First-principles data

HISS run on MoNi2Si2(100) (P4/mbm), 16.8 Å film finished: WF = 5.35 eV
LDA run on MgYAl4 (Immm), (100) surface, 11.2 Å film finished: WF = 4.21 eV
HSE06 run on CLa6N2(001) (P-1), 8.3 Å film finished: WF = 2.53 eV
r2SCAN run on Nb3Se2 (I4/mmm), 2D sheet, 2 layers finished: WF = 4.00 eV
r2SCAN run on Hf3Co2Au3 (P-62m), (10-10) surface, 6.0 Å film finished: WF = 3.97 eV
HSE06 run on As2Pd7Sb2Zn(100) (I4/mmm), 8.0 Å film finished: WF = 4.56 eV
HSE06 run on Ca2Pd3Sb (P63/mmc), (10-10) surface, 14.5 Å film finished: WF = 2.84 eV
r²SCAN+SOC run on FLaPRh(100) (P4/nmm), 7.8 Å film finished: WF = 3.51 eV
r²SCAN+rVV10 run on V2Fe (P-3m1), (10-10) surface, 14.0 Å film finished: WF = 4.12 eV
MVS run on rocksalt neptunium monosulfide(001), 8.1 Å film finished: WF = 2.15 eV
optB88-vdW run on Bi2Cs3Rb3, (11-20)-oriented film, about 10 Å thick (remark: doubtful) finished: WF = 2.61 eV
PBEsol run on SrNi4In2 (I4/mcm), (101) surface, 8.3 Å film finished: WF = 3.59 eV
HSE06 run on Nb7Ru(100) (I4/mmm), 9.1 Å film finished: WF = 4.52 eV
r²SCAN+SOC run on Mo3Nb2W2(100) (C2/m), 9.9 Å film finished: WF = 3.91 eV
PBEsol run on TcV(110) (Pm-3m), 6.3 Å film finished: WF = 4.89 eV
r²SCAN+rVV10 run on GeY(100) (Pnma), 11.8 Å film finished: WF = 2.52 eV
r²SCAN+D3(BJ) run on ZrSnTe4 (P2/m), sheet, 2 layers finished: WF = 5.44 eV
PBEsol run on AuAg (Pmma), (001) surface, 5.0 Å film (remark: doubtful) finished: WF = 5.06 eV
N12 run on LaRhSn(10-10) (P-62m), 19.3 Å film finished: WF = 2.36 eV
r²SCAN+SOC run on InTi4(010) (Immm), 3.9 Å film finished: WF = 3.62 eV
PBEsol run on Pb3S2Se(100) (Immm), 10.5 Å film finished: WF = 4.32 eV
vdW-DF2 run on Ge3Pd2(001) (Pnma), 12.6 Å film finished: WF = 4.80 eV
HSE06 run on CNbSnV(11-20) (P-6m2), 4.7 Å film finished: WF = 3.88 eV
r²SCAN+D3(BJ) run on Se4SnTa (C2/m), 2D sheet, 2 layers (remark: doubtful) finished: WF = 5.37 eV
PBEsol run on AsNb2P(010) (Imm2), 15.3 Å film finished: WF = 4.64 eV
LDA run on Mo3S4Se4Ta (Pm), 2D sheet, 2 layers (remark: doubtful) finished: WF = 5.68 eV
PBEsol run on Au4RhSc5(110) (P4/mmm), 9.4 Å film finished: WF = 3.71 eV
LDA run on CuGaGe(110) (F-43m), 4.1 Å film finished: WF = 4.64 eV
PBEsol run on CdEuSn(10-10) (P6_3mc), 16.9 Å film finished: WF = 4.37 eV
HSEsol run on LaRhNiSnAs (P4/nmm), (100) surface, 4.3 Å film finished: WF = 4.04 eV
PBEsol run on CaLa2Mg5(100) (I4/mmm), 7.4 Å film finished: WF = 3.25 eV
r²SCAN+D3(BJ) run on AuCaSr2(001) (Pnma), 10.7 Å film finished: WF = 2.52 eV